First-principles data

Within r²SCAN+rVV10, HfO2 in the antipolar Pbca structure, dual-substituted on the cation sublattice with 12.5% Y and 6.25% W (zero stress, one Hf26Y4W2O64 special quasirandom structure (SQS)) is found to have a CN_eff(Y) of 6.8, a d_mean(Y), bond length of 2.262 Å, a CN_eff(Hf) of 6.7, a d_mean(Hf), bond length of 2.132 Å, a CN_eff(W) of 6.2 and a d_mean(W), bond length of 1.964 Å.
Within r²SCAN+rVV10, P21/c monoclinic ZrO2 with cation-site Y (6.25%) and anion-site Cl (3.12%) (zero stress, one Zr30Y2O62Cl2 special quasirandom structure (SQS)) is found to have a CN_eff(Y) of 6.5, a d_mean(Y), bond length of 2.280 Å, a CN_eff(Zr) of 6.6, a d_mean(Zr), bond length of 2.147 Å, a CN_eff(O) of 3.4 and a d_mean(O), bond length of 2.151 Å.
Y-doped polar orthorhombic ZrO2 (Pca2₁) with Y on 12.5% of cation sites and charge-compensating vacancies on 3.12% of O sites ((001) film, in-plane biaxial strain -2%, a single quasi-random Zr28Y4O62 configuration) was studied in r²SCAN+rVV10 (remark: a more distorted form of the stress-free polar phase is lower), where its CN_eff(Y) equals 6.9, its d_mean(Y), bond length equals 2.283 Å, its CN_eff(Zr) equals 6.5, its d_mean(Zr), bond length equals 2.122 Å, its CN_eff(O) equals 3.4 and its d_mean(O), bond length equals 2.134 Å.